At the SevenNet-0+D3(BJ) (machine-learned potential) level, the calcium lead fluoride CaPbF4 (space group P4/nmm) (remark: without LO-TO splitting) shows a top optical phonon of 436 cm-1.
At the optB88-vdW level, the hafnium tantalum niobium carbide Hf2Ta3NbC6 (space group Cm) (remark: doubtful: it includes the strain energy of another functional's geometry) shows an energy of formation of -0.86 eV/atom.